Calculated properties

[ωB97M-V/SMD//B3LYP-D4] second intermediate in the cleavage of the Mo–O bond of the MoO3 cluster model MoO2(OH)-OMoO2OH by H2PO4⁻ in aqueous solution, 3 further explicit waters, etchant at 1 mol/L, a path on which the metal first binds the new group; at this point: with the bond whole and a new group other than water on the metal: Wiberg index of the scissile Mo–O bond to the leaving group = 0.20, q_IAO(central Mo) = 1.88 e, leaving O atom charge (IAO) = -0.83 e